First-principles data

r2SCAN+rVV10 with HSE06 band edges predicts that F on S's site in RbNaS (P4/nmm) has a no. of unpaired e⁻ (charge +1) of 0.00 and a no. of unpaired e⁻ (charge 0) of 1.
r2SCAN with HSE06 band edges gives Ge vacancy in Cu2GeS3 (Imm2) (remark: further charges may be stable) a no. of unpaired e⁻ (charge 0) of 0.00, a no. of unpaired e⁻ (charge -1) of 3 and a no. of unpaired e⁻ (charge -2) of 2.
r2SCAN with HSE06 band edges gives interstitial H in Li2PdO2 (Immm) a no. of unpaired e⁻ (charge +1) of 0.00, a no. of unpaired e⁻ (charge 0) of 1 and a no. of unpaired e⁻ (charge -1) of 2.
r2SCAN with HSE06 band edges gives the F_i defect in KBi4F13 (I-4) a no. of unpaired e⁻ (charge +1) of 0.00, a no. of unpaired e⁻ (charge 0) of 1 and a no. of unpaired e⁻ (charge -1) of 0.00.
r2SCAN with HSE06 band edges predicts that the Li_Mg defect in Ba2MgB6O12 (R-3) (remark: further charges may be stable) has a no. of unpaired e⁻ (charge 0) of 1 and a no. of unpaired e⁻ (charge -1) of 0.00.
r2SCAN with HSE06 band edges predicts that the Zn_Sc defect in ZnSc2S4 (Fd-3m) has a no. of unpaired e⁻ (charge +1) of 0.00, a no. of unpaired e⁻ (charge 0) of 1 and a no. of unpaired e⁻ (charge -1) of 0.00.
r2SCAN with HSE06 band edges predicts that the Sc_Ca defect in CaSc2TiO6 (R3) (remark: further charges may be stable; Its formation energy is below zero at every Fermi level, so either the crystal takes up this defect in bulk, or a competing phase that would limit it isn't listed) has a no. of unpaired e⁻ (charge +1) of 0.00 and a no. of unpaired e⁻ (charge 0) of 1.
r2SCAN with HSE06 band edges gives the Ca_Co defect in calcium-ferrite-type CaCo2O4 (4c position, (x, y, z) = (0.06, 0.25, 0.39)) (remark: further charges may be stable) a no. of unpaired e⁻ (charge 0) of 1 and a no. of unpaired e⁻ (charge -1) of 0.00.